compound & symmetry & theory & result \\
\hline
monoclinic ZrSn(PO$_4$)$_2$ & C2/m, no. 12 & r2SCAN & P 3p orbital occupancy per atom 1.0; VBM-referenced center of mass of the occupied P 3p partial DOS -5.63 eV; O 2p orbital occupancy per atom 5.0; VBM-referenced center of mass of the occupied O 2p partial DOS -3.42 eV \\
tetragonal Ba$_2$ZnGa$_4$Al$_3$ & P$\bar{4}$m2, no. 115 & r2SCAN & Ba 5p orbital occupancy per atom 5.9; barium 5p band centre (filled states only, Fermi level at zero) -13.43 eV; Zn 3d orbital occupancy per atom 10; zinc 3d band centre (filled states only, Fermi level at zero) -7.30 eV; Ga 4s orbital occupancy per atom 1.2; gallium 4s band centre (filled states only, Fermi level at zero) -6.30 eV \\
Hf2Pt9Ge & P4/mmm & r2SCAN & Ge 4p orbital occupancy per atom 2.6; germanium 4p band centre (filled states only, Fermi level at zero) -5.40 eV \\
triclinic C$_{16}$H$_{14}$FeN$_5$O$_3$S & P$\bar{1}$, no. 2 & r²SCAN+rVV10 & N 2p orbital occupancy per atom 3.4; VBM-referenced center of mass of the occupied N 2p partial DOS -6.03 eV; H 1s orbital occupancy per atom 0.7; VBM-referenced center of mass of the occupied H 1s partial DOS -6.59 eV; S 3p orbital occupancy per atom 4.4; VBM-referenced center of mass of the occupied S 3p partial DOS -2.05 eV \\
CaY6Te8 & Fm-3m & r²SCAN+rVV10 & Y 4d orbital occupancy per atom 2.2; Te 5s orbital occupancy per atom 1.7; tellurium 5s band centre (filled states only, Fermi level at zero) -12.45 eV; Te 5p orbital occupancy per atom 4.6; tellurium 5p band centre (filled states only, Fermi level at zero) -4.09 eV \\
monoclinic TlAgYCl$_5$ & C2/c, no. 15 & r²SCAN+rVV10 & Cl 3p orbital occupancy per atom 5.5; VBM-referenced center of mass of the occupied Cl 3p partial DOS -2.30 eV \\
Bi3Se4 & C2/m & r²SCAN+rVV10 & Bi 6s orbital occupancy per atom 2.0; bismuth 6s band centre (filled states only, Fermi level at zero) -11.42 eV; Bi 6p orbital occupancy per atom 2.4; Se 4p orbital occupancy per atom 4.5; selenium 4p band centre (filled states only, Fermi level at zero) -3.49 eV \\
monoclinic C$_8$H$_6$Br$_2$O$_2$ & P2$_1$/c, no. 14 & r²SCAN+rVV10 & Br 4p orbital occupancy per atom 5.0; VBM-referenced center of mass of the occupied Br 4p partial DOS -1.44 eV \\
tetragonal Hf$_2$WNi & P4/mmm, no. 123 & r2SCAN & Hf 5d orbital occupancy per atom 3.1; hafnium 5d band centre (filled states only, Fermi level at zero) -2.26 eV; W 5d orbital occupancy per atom 5.1; tungsten 5d band centre (filled states only, Fermi level at zero) -1.78 eV; Ni 3d orbital occupancy per atom 8.8; nickel 3d band centre (filled states only, Fermi level at zero) -2.20 eV \\
orthorhombic Er$_3$Os & Pnma, no. 62 & r2SCAN & Er 5d orbital occupancy per atom 2.0; erbium 5d band centre (filled states only, Fermi level at zero) -1.89 eV; Os 5d orbital occupancy per atom 7.3; osmium 5d band centre (filled states only, Fermi level at zero) -2.21 eV \\
orthorhombic Sr$_3$Cu$_2$Ge$_3$ & Cmcm, no. 63 & r2SCAN & Cu 3d orbital occupancy per atom 9.8; copper 3d band centre (filled states only, Fermi level at zero) -2.92 eV; Ge 4s orbital occupancy per atom 1.6; germanium 4s band centre (filled states only, Fermi level at zero) -8.12 eV; Ge 4p orbital occupancy per atom 3.7; germanium 4p band centre (filled states only, Fermi level at zero) -1.87 eV \\
triclinic Cs$_2$Np$_3$O$_8$(SeO$_3$)$_2$ & P$\bar{1}$, no. 2 & r²SCAN+U & Cs 5p orbital occupancy per atom 6.0; VBM-referenced center of mass of the occupied Cs 5p partial DOS -6.38 eV; Np 6d orbital occupancy per atom 1.6; VBM-referenced center of mass of the occupied Np 6d partial DOS -3.43 eV; Np 5f orbital occupancy per atom 3.7; VBM-referenced center of mass of the occupied Np 5f partial DOS -1.53 eV \\
rhombohedral K$_2$Zn$_3$AlF$_{12}$ & R$\bar{3}$m, no. 166 & r2SCAN & K 3p orbital occupancy per atom 6.0; potassium 3p band centre (filled states only, Fermi level at zero) -10.93 eV; Zn 3d orbital occupancy per atom 9.8; zinc 3d band centre (filled states only, Fermi level at zero) -3.59 eV; Al 3p orbital occupancy per atom 0.5; aluminum 3p band centre (filled states only, Fermi level at zero) -3.76 eV \\
orthorhombic ScSn & Cmcm, no. 63 & r2SCAN & Sc 3d orbital occupancy per atom 1.9; scandium 3d band centre (filled states only, Fermi level at zero) -1.55 eV; Sn 5s orbital occupancy per atom 1.4; tin 5s band centre (filled states only, Fermi level at zero) -7.72 eV; Sn 5p orbital occupancy per atom 3.1; tin 5p band centre (filled states only, Fermi level at zero) -2.63 eV \\
Ba2LaHfO6 & C2/m & r2SCAN & Ba 5p orbital occupancy per atom 5.9; barium 5p band centre (filled states only, Fermi level at zero) -10.63 eV; La 5d orbital occupancy per atom 1.3; lanthanum 5d band centre (filled states only, Fermi level at zero) -2.05 eV; La 4f orbital occupancy per atom 0.3; lanthanum 4f band centre (filled states only, Fermi level at zero) -1.07 eV \\
AgIn3As2S2 & P-4m2 & r²SCAN+rVV10 & Ag 4d orbital occupancy per atom 9.8; VBM-referenced center of mass of the occupied Ag 4d partial DOS -3.06 eV; In 5s orbital occupancy per atom 1.0; VBM-referenced center of mass of the occupied In 5s partial DOS -6.21 eV; In 5p orbital occupancy per atom 1.6; As 4s orbital occupancy per atom 1.5 \\
tetragonal Nb$_2$MoB$_2$ & P4/mbm, no. 127 & r2SCAN & Nb 4d orbital occupancy per atom 4.0; niobium 4d band centre (filled states only, Fermi level at zero) -3.19 eV; Mo 4d orbital occupancy per atom 5.1; molybdenum 4d band centre (filled states only, Fermi level at zero) -2.74 eV; B 2p orbital occupancy per atom 2.5; boron 2p band centre (filled states only, Fermi level at zero) -3.76 eV \\
cubic ordered Zr$_{0.5}$Ti$_{0.5}$Cr$_2$ & F$\bar{4}$3m, no. 216 & r2SCAN & Zr 4d orbital occupancy per atom 3.2; zirconium 4d band centre (filled states only, Fermi level at zero) -1.64 eV; Ti 3d orbital occupancy per atom 2.8; titanium 3d band centre (filled states only, Fermi level at zero) -1.20 eV; Cr 3d orbital occupancy per atom 5.1; chromium 3d band centre (filled states only, Fermi level at zero) -1.79 eV \\
orthorhombic YBO$_2$Te & Cmc2$_1$, no. 36 & r2SCAN & Y 4d orbital occupancy per atom 1.5; VBM-referenced center of mass of the occupied Y 4d partial DOS -3.65 eV; B 2p orbital occupancy per atom 1.0; VBM-referenced center of mass of the occupied B 2p partial DOS -8.08 eV; O 2p orbital occupancy per atom 4.7; VBM-referenced center of mass of the occupied O 2p partial DOS -6.19 eV \\
hexagonal YPt$_6$Ga$_4$ & P$\bar{6}$m2, no. 187 & r2SCAN & Ga 4p orbital occupancy per atom 2.2; gallium 4p band centre (filled states only, Fermi level at zero) -4.33 eV \\
AgPdSn2F11 & C2/m & r2SCAN & Ag 4d orbital occupancy per atom 9.9; VBM-referenced center of mass of the occupied Ag 4d partial DOS -0.74 eV; Pd 4d orbital occupancy per atom 8.2; VBM-referenced center of mass of the occupied Pd 4d partial DOS -2.60 eV; Sn 5s orbital occupancy per atom 0.5; VBM-referenced center of mass of the occupied Sn 5s partial DOS -8.85 eV \\
orthorhombic Rb$_3$Np$_2$S$_7$ & Cmmm, no. 65 & r²SCAN+rVV10 & Rb 4p orbital occupancy per atom 6.0; rubidium 4p band centre (filled states only, Fermi level at zero) -10.53 eV; Np 6d orbital occupancy per atom 2.8; Np 5f orbital occupancy per atom 3.9; neptunium 5f band centre (filled states only, Fermi level at zero) -1.55 eV; S 3p orbital occupancy per atom 4.5 \\
monoclinic Ba$_2$Pd$_6$InSn & C2/m, no. 12 & r2SCAN & In 5p orbital occupancy per atom 2.2; indium 5p band centre (filled states only, Fermi level at zero) -2.49 eV; Sn 5s orbital occupancy per atom 1.4; tin 5s band centre (filled states only, Fermi level at zero) -8.00 eV; Sn 5p orbital occupancy per atom 2.9; tin 5p band centre (filled states only, Fermi level at zero) -2.95 eV \\
La2FeRuAs2O2 & P-4m2, no. 115 & r2SCAN & Ru 4d orbital occupancy per atom 7.5; ruthenium 4d band centre (filled states only, Fermi level at zero) -2.66 eV; As 4s orbital occupancy per atom 1.6; arsenic 4s band centre (filled states only, Fermi level at zero) -11.81 eV; As 4p orbital occupancy per atom 3.7; arsenic 4p band centre (filled states only, Fermi level at zero) -3.93 eV \\